Calculated properties

Calculations on Ta$_2$NbGaN (Cmc2$_1$, No. 36) with PET-OMat-S (machine-learned potential) yield a compression modulus of 201 GPa.
In experiments on undoped MgGeP2 (sphalerite, F-43m), the band gap is 2.0 eV. Calculations on Ag substituting for Mg in MgGeP2 (I-42d) (25% Ag) with r2SCAN+D3(BJ) yield a calculated max. energy gap near E$_F$ of 1.267 eV and a calculated highest occupied to lowest unoccupied eigenvalue gap of 0.000 eV.
With DD-RSH-CAM, we obtain for a substitutional Cr impurity at the Cd site in rock-salt CdS (1 in 27) a net spin magnetization integrated over the cell of 4 Bohr magnetons and a largest single-site spin moment (m$_{max}$) of 3.297 Bohr magnetons.
Calculations on the Cu$_5$Sb (010) surface (C2/m, No. 12) (7.5 Å film) with DFT-PBEsol yield a work function Φ of 4.5 eV.
Calculations on WMo$_2$Al$_8$ (C2/m, No. 12) with DFT-PBEsol yield a lowest optical phonon frequency at Γ (imaginary shown as negative) of 124.1 1/cm.
Calculations on the MgHfNi$_2$Bi$_2$ (110) surface (I$\bar{4}$2d, No. 122) (4.4 Å film) with DFT-HSE06 yield an ionization potential of 4.1 eV.
With DFT-HSE06, we obtain for FeIr3Zn2 (Cmmm) a calculated band gap of 0.0 eV.
With DFT-HSE06, we obtain for a substitutional Ta impurity at the Ti site in δ′-Ti$_2$N (1 in 20) a N(E) within ~0.4 eV of E$_F$ of 0.329 states/eV per atom.
With DFT-PBEsol, we obtain for the Ba$_6$Sr$_2$Pd (111) surface (Fm$\bar{3}$m, No. 225) (14.4 Å film) a work function Φ of 2.4 eV.
Calculations on a substitutional Bi impurity at the As site in Sc$_4$Sb$_2$AsTe (P2/m, No. 10) (1 in 4) with rev-vdW-DF2 yield a N(E) within ~0.4 eV of E$_F$ of 0.370 states/eV per atom.
With HSEsol, we obtain for Sc$_2$InAlC (P4/mmm, No. 123) a C33 of 207.2 GPa, a C44 of 111.2 GPa and a Poisson's ratio (Voigt–Reuss–Hill average) of 0.186.
Calculations on a neutral N antisite on the C site (site 2 of 2) in Nb$_5$C$_4$N (R$\bar{3}$m, No. 166) (40-atom cell) with GAM yield a N(E) within ~0.4 eV of E$_F$ of 0.406 states/eV per atom.